Calculated properties

LDA on r²SCAN+rVV10 geometries gives a freestanding ZrO2 membrane with (100) faces and 6 cation layers, derived from the antipolar orthorhombic Pbca polymorph (Miller indices referred to a 10.1 × 5.3 × 5.1 Å cell, NH substituted for O, 1 per 27 Å² surface cell on each side) (remark: not checked against measurements; sensitive to the arrangement of H) an unsigned vacuum potential jump ΔV_vac between opposite faces of 0.00 eV.
harmonic transition-state theory on rev-vdW-DF2 gives the surface dissociation step Hf(NH3)Cl4* + * → Hf(NH2)Cl4* + H* on Hf/N-terminated HfN(100) (remark: this method missed its lab check on barriers; the program warned about an electronic state; a much lower path may exist) a log10 k_fwd (s⁻¹) at 200 °C of -4.1, a log10 k_fwd (s⁻¹) at 300 °C of -1.3, a log10 k_fwd (s⁻¹) at 400 °C of 0.7 and a log10 kb (s⁻¹ per site, unit coverages) at 300 °C of -6.8.
DFT-r2SCAN gives thallium interstitial in amorphous SiO2 (defect charge +3, EF at mid-gap, mean over cells (lowest-energy site in each)) (remark: not checked against measurements; a learned potential made the glass) a formation energy with μ_Tl = E(bulk Tl) of 9.05 eV and a dissolution energy with respect to a free Tl atom of 6.96 eV.
HSE06 on r²SCAN geometries predicts that an O atom (bonded to 3 Ga; 3.81 Å from the defect) at an O vacancy holding two H (charge +2; as one H on metal and a hydroxyl; the missing O was bonded to 1 In and 3 Ga; nearest metals Ga at 1.9 Å, Ga at 2.2 Å, Ga at 2.3 Å, In at 2.5 Å and Ga at 3.6 Å) in indium gallium oxide (amorphous, 1 In per 5 Ga) (remark: such values missed their lab check; a learned potential made the glass) has a C_Q(¹⁷O) of 5.50 MHz.
RPBE//rev-vdW-DF2 predicts that the reaction SiCl3OCH3* → CH3O* + SiCl3* on Si-terminated TaSi2(10-12) (remark: DFT didn't follow the whole path; the reactant is unbound in this method, so this means little) has an activation energy from the adsorbed reactant of 0.83 eV.
DFT-PBEsol predicts that monoclinic (P21/c) HfO2 with Al on 6.25% of the cation sites and Ta on 6.25% of the cation sites (stress-free, one quasi-random Hf28Al2Ta2O64 cell) (remark: not checked against measurements) has a shortest axis of the pseudocubic unit cell of 5.070 Å, an intermediate axis length of the pseudocubic unit cell of 5.126 Å and a longest pseudocubic axis of 5.270 Å.
r²SCAN+rVV10 gives a vdW heterobilayer (top layer ZrSe2, bottom layer GaSe, parallel alignment, AbbA BcA stacking) (stacking listed bottom to top, anions in uppercase, layers strained to a common in-plane lattice constant) (remark: not checked against measurements) a valence band maximum at the Γ point with respect to the top-surface vacuum level of -5.956 eV, a layer-projected weight of the valence band maximum (VBM) on layer 1 from the bottom of 0.00 %, a layer-projected weight of the valence band maximum (VBM) on layer 2 from the bottom of 100 %, an E_CBM(M) − E_vac (top side) of -5.200 eV, a layer-resolved CBM weight (layer 1, numbered bottom to top) of 1 % and a layer-resolved CBM weight (layer 2, numbered bottom to top) of 99 %.
LAK on r²SCAN geometries predicts that an In atom (bonded to 5 O; 3.75 Å from the defect) at an O vacancy (charge +2; the missing O was bonded to 1 In and 4 Zn; nearest metals Zn at 2.0 Å, Zn at 2.0 Å, In at 2.3 Å, Zn at 2.8 Å and Zn at 2.9 Å) in indium zinc oxide (amorphous, 1 In per 3 Zn) (remark: such values missed their lab check, which had only other elements; a learned potential made the glass) has a QCC C_Q for In-115 of -175 MHz.
r²SCAN+rVV10 gives AsCl3 adsorbed on α-cristobalite SiO2(101) with 4.9 × 10¹⁴ single silanols per cm² (associative (non-dissociative) adsorption at 0.61 nm⁻²) an adsorption-induced deformation energy of the surface of 0.15 eV, an adsorbate preparation energy of 0.04 eV, an interaction energy between the distorted adsorbate and distorted surface of -0.75 eV, a ΔEc,nl on adsorption (nonlocal dispersion term) of -0.26 eV, a ZPE change on adsorption of 0.02 eV and a highest harmonic ν̃ of the adsorbate of 397 cm^-1.
ωB97M-V//ωB97X-D3(BJ) gives gaseous ReO2(OMe) (name: methoxodioxorhenium) a change in cation energy upon geometry optimization from the neutral structure of -0.17 eV and a change in anion energy upon geometry optimization from the neutral structure of -0.61 eV.
DFT-r2SCAN gives the bcc Ta Σ3[1-10](774)/(558) ATGB (remark: not checked against measurements; may depend on the cell's size) a W_sep (to plain, relaxed crystal faces) of 4.52 J m-2.
r²SCAN+rVV10 gives a free-standing (001) slab of polar orthorhombic (Pca21) Hf0.5Zr0.5O2 with 6 cation layers (polar axis c, Hf and Zr in alternate planes, 1×2 cell, with 2 × (OH⁻ added on the positive face and H⁺ added on the negative face), doped with 2 Y for Hf and 1 O vacancy per 53 Å² cell, dopants in the outermost cation layer at the polarization's positive face) (remark: not checked against measurements; includes a lasting rearrangement of the host; sensitive to the arrangement of H; the k-mesh can miss a band edge) an ionisation energy EI on the P+ side of 6.62 eV, an IE of the P⁻ face of 5.53 eV, an electron affinity of the positive polar surface of 2.77 eV, an electron affinity χ of the negatively poled surface of 1.68 eV and a calculated band gap (counting any surface states) of 3.85 eV.
r²SCAN+rVV10//rev-vdW-DF2 predicts that SiClCH3 adsorbed on the Co/Si termination of CoSi(100) (remark: the same calculation in rev-vdW-DF2 missed its lab check; the slab's lower magnetic state isn't used) has a reaction energy of formation from gaseous CH4, SiH4, HCl and H2 of -1.80 eV.
RPBE at r²SCAN's lattice gives the complex formed by Sr at the Hf position and C at the O position (Sr_Hf–C_O) in monoclinic HfO2 (charge +4, at a 3-fold site of O, C1 symmetry, local vibrational mode: the 2nd highest of 4) (remark: its lab check passed, but had no case like this) a harmonic vibrational frequency of 1397 cm^-1.
r²SCAN ΔSCF on r²SCAN+rVV10 geometries gives an Ir atom (bonded to 9 C) of gaseous (1,3-cyclohexadiene)(methylcyclopentadienyl)iridium (Ir(MeCp)(chd)) (isolated molecule) (remark: its lab check passed, but lacked some of these elements; less sure for a transition metal in a compound) a core-level Ir 4f7/2 binding-energy shift (relative to Ir bonded to 6 O in gaseous Ir(acac)3) of -0.62 eV, an initial-state part of the Ir 4f7/2 shift (relative to Ir bonded to 6 O in gaseous Ir(acac)3) of -0.61 eV and a final-state (screening) part of the Ir 4f7/2 shift (relative to Ir bonded to 6 O in gaseous Ir(acac)3) of -0.01 eV.
LC-ωPBE gives dangling bond on a silicon atom with two Si and one O nearest neighbors, in the vicinity of the SiO2/Si(001) interface (1.2 Å into the Si from interface 1, total charge 0, reaction: Si• + H2O → Si-OH + H) (remark: one path at one site in one model; the released atom ends up bonded, not free; an end point may not be fully relaxed; more than one step, with one saddle converged; not checked against measurements) a transition-state energy, ETS, with the bare neutral dangling bond and H2O in the gas phase as the energy zero of 0.53 eV.
ωB97M-V/SMD//B3LYP-D4 predicts that aqueous SiF-O at a corner of the cube Si8O12, whose other corners bear H (before reaction begins at the bond denoted by the dash) has a WBI of the Si–O bond to the leaving group of 0.74, a net atomic charge of the silicon centre from intrinsic atomic orbitals of 2.03 e, an IAO atomic charge on the departing O atom of -1.01 e, a HOMO energy of -11.425 eV and an E_LUMO (possibly a diffuse state) of 0.795 eV.
B3LYP-D4/C-PCM with no outer waters gives the [Sr(NH2OH)(H2O)7]²⁺ complex in water (dodecahedral, singlet, ligand bound by 1 amine N, protonated at O on N; ligand, in any protonation state: hydroxylamine) a strontium–amine nitrogen bond length of 2.768 Å, a d_min(Sr–OH2) of 2.598 Å and a longest Sr–water bond distance of 2.676 Å.
CCSD(T) with measured sublimation enthalpies gives the reaction 5/2 Zn(C2H5)2(g) + RuF5(g) → Ru(s) + 5/2 ZnF2(g) + 5/2 C2H4(g) + 5/2 C2H6(g) a change in enthalpy on reaction, ΔH, at 298 K of -6.68 eV.
LAK on r²SCAN geometries gives an In atom (bonded to 5 O at 2.04 to 2.22 Å) (the higher in coupling of 2 such) in amorphous In2O3 (defect-free, quenched sample 1) (remark: such values missed their lab check, which had only other elements; a learned potential made the glass) a QCC C_Q for In-115 of 176 MHz.
DFT-PBEsol gives monolayer In2Se3 with the α-In2Se3-type structure (with -1% strain applied biaxially, polarization flipped uniformly at constant lattice parameters) (remark: not checked against measurements) a switching barrier of 31.80 meV per 5-atom cell.
LAK on r²SCAN geometries gives a Ga atom (neighbours O at 1.81, 1.83, 1.86 and 1.98 Å; nearest metal Zn at 2.98 Å; 2.7 Å from the defect) at interstitial H (charge +1; as a hydroxyl; nearest metals Zn at 2.4 Å, Zn at 2.4 Å, Zn at 2.5 Å, Ga at 2.6 Å and Ga at 2.7 Å) in gallium zinc oxide (amorphous, 1 Ga per 1 Zn) (remark: such values missed their lab check; a learned potential made the glass; includes a lasting rearrangement of the glass) a C_Q (e²qQ/h) of ⁷¹Ga of 25.2 MHz and an electric-field-gradient (EFG) asymmetry η of 0.74.
ωB97M-V//ωB97X-D3(BJ) predicts that the gas-phase dissociative electron attachment e⁻ + InCl3(PMe3) → InCl3⁻ + PMe3 (remark: not checked against measurements) has a thermodynamic threshold (T = 0 K) of -0.95 eV.
DFT-HSE06 gives the H interstitial at Si3N4/polar Al0.25Ga0.75N interfaces (inside the a-Si3N4 film, 5.4 Å from its boundary with nitrogen-face Al0.25Ga0.75N(000-1) (interface no. 2), bonding partners 1 N at net charge +1, 1 Si at net charge -1) (remark: one site in one model) a total spin magnetic moment (q = -1) of 0.00 Bohr magnetons, a minimum bond length at the H atom (H–Si bond), charge state -1 of 1.421 Å and an IAO charge of the H atom, charge state -1 of -0.16 e.
DFT-PBEsol predicts that TiO2 in the rutile structure ((110) film at -3% biaxial strain, space group Imma, the ideal rutile cell's axes a ≤ b, single domain at 0 K and fixed strain) (remark: the same calculation in r2SCAN+rVV10 missed its lab check; functionals give different space groups; undoped rutile TiO2 comes out much too soft) has a mean zero-frequency dielectric permittivity ε(0) of 75.3, an out-of-plane static dielectric constant of 65.1, an a-axis static dielectric constant of 55.3, a b-axis static dielectric constant of 55.3 and a total (ionic + electronic) dielectric constant in the c direction of 115.
ωB97M-V/SMD//B3LYP-D4 gives aqueous-phase Zr–O bond breaking by the OH⁻ anion in zirconium silicate modeled by the Zr(OH)3-OSi(OH)3 cluster (hydrolysis in 1 M etchant with 3 extra explicit solvent waters) (remark: this method missed its lab check; the change with temperature is unreliable; the metal has fewer neighbors than in many solids, so may react far more easily than its film; the metal may hold too few waters; ωB97M-V's barriers on metals are below measured ones; forms with a further bridge, which can be much lower, were left out) a Δ‡G at 80 °C (greatest increase from the reactants or any preceding local minimum) of 49.8 kJ mol⁻¹ and a lg(k/s⁻¹) per bond from Eyring theory at 80 °C and c(etchant) = 1 mol/L of 5.5.
transition-state theory on rev-vdW-DF2//r²SCAN+rVV10 predicts that the reaction N-H* + HfCl4 → N-HfCl3* + HCl (first ligand exchange) on TiN(111), with a full layer of NH in the places of the next N (0.93 nm² cell) (remark: r2SCAN+rVV10 missed its lab check on barriers) has a log10 k_ads→TS (k in s⁻¹) at 100 °C of 9.8, a log10 k_ads→TS (k in s⁻¹) at 200 °C of 10.5, a log10 k_ads→TS (k in s⁻¹) at 300 °C of 11.0 and a log10 k_ads→TS (k in s⁻¹) at 400 °C of 11.3.
HISS gives one added water molecule (whole or as two hydroxyls) in amorphous Ga-Zn oxide (Ga:Zn = 1:5) (at a site beside a void where it rests at charge 0 as two hydroxyls, with O bonded to Ga at 1.83 Å, Zn at 1.89 Å, and O bonded to Zn at 1.97 Å, Zn at 2.07 Å) (remark: a learned potential made the glass; not checked against measurements, and a related check on crystals missed; one site in one model; includes a lasting rearrangement of the glass) a dissociation energy ΔE_diss (intact molecule → two hydroxyls) of -0.12 eV.
r²SCAN+rVV10 predicts that a (001) superlattice composed of the perovskites SrTiO3 and LaAlO3 (2/2 cation-plane stacking, zero stress, P4bm symmetry) (remark: not checked against measurements) has a proportion of the valence band edge derived from oxygen states of 0.95 and a Ti character of the CBM of 0.96.
rev-vdW-DF2 predicts that the CH3NH_ads → CH3_ads + NH_ads step on the Ru/Si-terminated surface of CsCl-type RuSi(110) (remark: this method missed its lab check) has an activation energy from the adsorbed reactant of 1.70 eV.
rev-vdW-DF2 gives solid Co(C8H12P)(C8H12) (C8H12P has SMILES Cc1[p-]c(C)c(C)c1C, C8H12 has SMILES CC1=C(C)C(C)=C1C) (molecular crystal, space group P21/c, Z = 4 in the primitive cell) a crystal density of 1.341 g/cc and a unit cell dimension along the unique axis of 11.153 Å.
PBEsol ΔSCF on r²SCAN geometries predicts that a Hf atom (bonded to 7 O at 2.06 to 2.34 Å and 1 N at 2.75 Å; bonded to the added N; 3.4 Å into the amorphous HfO2 from the electrode's outer plane) at N on O's site (2.1 Å into the amorphous HfO2 from the electrode's outer plane) in a stack of amorphous HfO2 film with TiN(001) top and bottom electrodes and 5.2 × 10¹⁴ cm⁻² of extra oxygen (remark: atoms' shifts narrowly missed their lab check; one small model of the interface; the stack has a lower, rebuilt form; the shift's zero is unsure by a few tenths of an eV; the frozen core made Hf's shifts 21% too large in test molecules) has a Hf 4f core-level shift relative to the mean binding energy 3 to 5.5 Å from the metal in defect-free amorphous HfO2 of 0.51 eV, a frozen-orbital (initial-state) contribution to the Hf 4f BE shift relative to the mean line of defect-free amorphous HfO2 at 3–5.5 Å from the metal of 0.69 eV and a final-state contribution to the Hf 4f core-level shift relative to the average line 3 to 5.5 Å from the metal in defect-free amorphous HfO2 of -0.18 eV.